monoclinic Rb2 Se4 Sn2 Sr1 (No. 12), (010) face, 6.3-Å-thick slab | HISS | calculated band gap 2.49 eV
monoclinic S6 Se4 Sn3 Ti2 (No. 12), ultrathin sheet, 1-layer-thick film | rVV10 | calculated band gap 0.00 eV
trigonal Co2 Cu1 Ni2 (No. 164), (10-10) face, 8.5-Å-thick slab | HSE06 | calculated band gap 0.00 eV
rhombohedral O12 Ti6 W1 (No. 148) | HSE06 | calculated band gap 0.00 eV